Simulation summary

With DFT-r2SCAN, we obtain for SnCuY<sub>3</sub>Se<sub>7</sub> [P6<sub>3</sub>, #173] a gap slope with pressure of 26.5 meV/GPa, a calculated gap slope with log volume of -1.41 eV, a calculated least direct gap slope with log volume of -1.42 eV and a hydrostatic bulk modulus of 53.2 GPa.

Calculations on steedeite (Mn<sub>2</sub>NaH<sub>2</sub>Si<sub>3</sub>BO<sub>11</sub>) with r2SCAN+U yield a gap slope with pressure of 6.9 meV/GPa, a calculated gap slope with log volume of -0.56 eV, a calculated least direct gap slope with log volume of -0.56 eV, a log moment slope with log volume of 0.00 and a hydrostatic bulk modulus of 81.2 GPa.

Calculations on KFeAs2O7 [P-1] with r2SCAN+U yield a gap slope with pressure of 11.1 meV/GPa, a calculated gap slope with log volume of -0.47 eV, a log moment slope with log volume of -0.01 and a hydrostatic bulk modulus of 42.5 GPa.

Calculations on ZnWN2 [P63/mmc] with DFT-r2SCAN yield a gap slope with pressure of 14.2 meV/GPa, a calculated gap slope with log volume of -4.08 eV, a calculated least direct gap slope with log volume of -4.20 eV and a hydrostatic bulk modulus of 288 GPa.

With DFT-r2SCAN, we obtain for Pd<sub>3</sub>Rb<sub>2</sub>S<sub>4</sub> [Fmmm, #69] a gap slope with pressure of -47.7 meV/GPa, a calculated gap slope with log volume of 1.09 eV, a calculated least direct gap slope with log volume of 0.89 eV and a hydrostatic bulk modulus of 22.8 GPa.

Calculations on C<sub>29</sub>H<sub>33</sub>BNO<sub>2</sub>P [P1, #1] with r2SCAN+rVV10 yield a gap slope with pressure of -112 meV/GPa, a calculated gap slope with log volume of 1.21 eV, a calculated least direct gap slope with log volume of 0.87 eV and a hydrostatic bulk modulus of 10.8 GPa.

With r2SCAN+U, we obtain for perovskite TiGdO<sub>3</sub> a gap slope with pressure of -11.3 meV/GPa, a calculated gap slope with log volume of 2.11 eV, a calculated least direct gap slope with log volume of 1.86 eV, a log moment slope with log volume of 0.08 and a hydrostatic bulk modulus of 188 GPa.

With DFT-r2SCAN, we obtain for SnTi<sub>2</sub>CaO<sub>6</sub> [Amm2, #38] a gap slope with pressure of -44.9 meV/GPa, a calculated gap slope with log volume of 3.64 eV, a calculated least direct gap slope with log volume of 3.64 eV and a hydrostatic bulk modulus of 81.1 GPa.

With r2SCAN+rVV10, we obtain for C<sub>10</sub>H<sub>8</sub>CaO<sub>11</sub>Zn [P2/c, #13] a gap slope with pressure of -21.9 meV/GPa, a calculated gap slope with log volume of 0.86 eV, a calculated least direct gap slope with log volume of 0.79 eV and a hydrostatic bulk modulus of 39.0 GPa.

Calculations on VSiF<sub>6</sub> [R-3, #148] with r2SCAN+U yield a gap slope with pressure of 44.1 meV/GPa, a calculated gap slope with log volume of -1.33 eV, a calculated least direct gap slope with log volume of -2.08 eV, a log moment slope with log volume of -0.01 and a hydrostatic bulk modulus of 30.2 GPa.

With r2SCAN+rVV10, we obtain for CdC6O4Cl2·3H2O [C2/c] a gap slope with pressure of -26.8 meV/GPa, a calculated gap slope with log volume of 0.64 eV, a calculated least direct gap slope with log volume of 0.01 eV and a hydrostatic bulk modulus of 23.9 GPa.

With r2SCAN+U, we obtain for Mn<sub>4</sub>Be<sub>3</sub>Ge<sub>3</sub>O<sub>12</sub>S [P-43n, #218] a gap slope with pressure of 8.0 meV/GPa, a calculated gap slope with log volume of -0.90 eV, a calculated least direct gap slope with log volume of -0.88 eV, a log moment slope with log volume of 0.07 and a hydrostatic bulk modulus of 112 GPa.

Calculations on WVSr<sub>2</sub>O<sub>6</sub> [C2/m, #12] with r2SCAN+U yield a gap slope with pressure of 2.5 meV/GPa, a calculated gap slope with log volume of -0.43 eV, a calculated least direct gap slope with log volume of -0.76 eV, a log moment slope with log volume of 0.34 and a hydrostatic bulk modulus of 173 GPa.

In experiments on Al5SiO9.5 (alloy, mullite, Pbam), the bulk modulus is 169.4 GPa (single crystal, 298 K, derived from single-crystal elastic constants, Brillouin spectroscopy). Calculations on Al<sub>10</sub>Si<sub>2</sub>O<sub>19</sub> [Pm, #6] with DFT-r2SCAN yield a gap slope with pressure of 56.3 meV/GPa, a calculated gap slope with log volume of -6.14 eV, a calculated least direct gap slope with log volume of -6.16 eV and a hydrostatic bulk modulus of 109 GPa.

Calculations on CaCr2Se4 [P2/m] with DFT-r2SCAN yield a gap slope with pressure of 37.9 meV/GPa, a calculated gap slope with log volume of -2.05 eV, a calculated least direct gap slope with log volume of -1.90 eV, a log moment slope with log volume of 0.36 and a hydrostatic bulk modulus of 54.1 GPa.

With r2SCAN+U, we obtain for MnSO<sub>4</sub>F [P-1, #2] a gap slope with pressure of -8.5 meV/GPa, a calculated gap slope with log volume of 0.41 eV, a calculated least direct gap slope with log volume of -0.44 eV, a log moment slope with log volume of 0.10 and a hydrostatic bulk modulus of 48.0 GPa.